Simulation summary

pristine RuAl(110), Hf atom (in C11H22HfN3; bonded to 3 N and C, and to Ru and Al of the surface) of reacted HfCp(NMe2)3 (split into C11H22HfN3 (on Al and Ru) and H (on Ru)), coverage 1.00 per nm² / r²SCAN ΔSCF on r²SCAN+rVV10 geometries (remark: its lab check passed, but had no case like this; its calibration, in a metal, may not carry over; other products may be lower; less sure for a transition metal in a compound) / hafnium 4f7/2 electron binding energy below the Fermi level after calibration against a single experimental peak 15.22 eV